| Crystal | Symmetry | System | Theory | Adsorption energy for H2O bound to a cationic metal or metalloid centre [eV] | Adsorption energy for CO bound to a cationic metal or metalloid centre [eV] | E_ads(CO) − E_ads(H2O) on a metal or metalloid ion [eV] |
|---|---|---|---|---|---|---|
| monoclinic manganese(II) tungstate | P2/c | (010) surface plane | r²SCAN | -0.80 | -0.36 | 0.45 |